First-principles data

Calculations on the (010) surface of Ag2Te2S (C2/m) (6.4 Å film) with PBEsol yield a theoretical band gap of 0.00 eV.
With r2SCAN, we obtain for a (10-10) thin film of Pd₂AuCuSn₄ (about 11 Å thick, with In for the outermost Sn) a theoretical band gap of 0.00 eV.
Calculations on Sc₄Ga₂Ge₃O₁₅ (Cc) with HSE06 yield a theoretical band gap of 5.54 eV.
With LDA, we obtain for MgPd₂Cu(110) surface (Fm-3m) (8.6 Å film) a theoretical band gap of 0.00 eV.
Calculations on LaIr₂GeSi(100) surface (I4mm) (16.5 Å film) with HSE06 yield a theoretical band gap of 0.00 eV.
Calculations on ordered Mg₀.₂Cd₀.₈O(110) surface (I4/mmm) (6.9 Å film) with HSE06 yield a theoretical band gap of 1.32 eV.
Calculations on Hf₂ZrSnSe₃S₅ (P1) with HSE06 yield a theoretical band gap of 0.46 eV.
Calculations on NbPdZn₂(110) surface (P4/mmm) (6.1 Å film) with HSE06 yield a theoretical band gap of 0.00 eV.
Calculations on Pd₃Ag₂Sn (P2/m) with optPBE-vdW yield a theoretical band gap of 0.00 eV.
With HSE06, we obtain for RaMnSbF (P4/nmm) (remark: not the ground state) a theoretical band gap of 0.00 eV.
With r2SCAN, we obtain for a sheet of Cr3CoTe8 (C2/m) (1 layer) a theoretical band gap of 0.00 eV.
Calculations on Hf₂Co₂In (P4/mbm) with HSEsol yield a theoretical band gap of 0.00 eV.